Computed values

Compound & Space group & System & Functional & Remark & Result \\
\hline
VRh2Pt & Ama2 & - & r2SCAN+SOC & - & electronic DOS in a window of about ±0.2 eV centered on the Fermi energy 0.728 states/eV per atom \\
MgSn3Zn2O6 & Cm & neutral Cu interstitial, 24-atom cell & vdW-DF3-opt2 & doubtful: a label or description may not fit the structure that was computed & computed largest energy gap near the Fermi level 0.733 eV; computed HOMO-LUMO gap 0.000 eV \\